Formula, Method, Result
"H jump along Si(0)-Si(2+)-O in model A of the SiO2/Si(001) interface (entry 20, Si-Si distance 2.36 Å, Si-O-Si angle 139°) with a net charge of +1", DFT-HSE06, defect formation energy relative to the atom in c-Si and an equally charged host -1.38 eV; energy difference for the hop (final minus initial) -0.170 eV; migration barrier 1.66 eV
"interfacial O-Si⁴⁺-O hop of Ga in Si(110)/SiO2 (model E, site 30, θ(Si-O-Si) = 169° and 150°, q = +1)", "HSE06 (VASP, on relaxed structures, arrangements: 3, fock grid: Normal, force limit: 0.015)", defect formation energy relative to the atom in c-Si and an equally charged host 2.21 eV
"boron moving across linkage 25 (Si²⁺-O-Si⁴⁺, bond angle of 148 degrees) at the interface between Si(001) and SiO2 (model A, system charge +1)", DFT-HSE06, defect formation energy relative to the atom in c-Si and an equally charged host 0.67 eV
"elementary fluorine diffusion step along Si⁰–Si³⁺–O in structure A of the (111)-oriented Si–SiO2 interface (-1 charge state, entry 45 with Si–Si = 2.36 Å and Si–O–Si = 141°)", DFT-HSE06, defect formation energy relative to the atom in c-Si and an equally charged host -0.88 eV; energy difference for the hop (final minus initial) -1.51 eV; migration barrier 0 eV
"single Li atom moving along the O–Si⁴⁺–O linkage around site no. 21 (θ(Si–O–Si) = 150°, 141°) at the model B Si(001)–SiO2 interface with -1.5% applied strain and a total charge of +1", "HSE06 (VASP, on relaxed structures)", defect formation energy relative to the atom in c-Si and an equally charged host -1.95 eV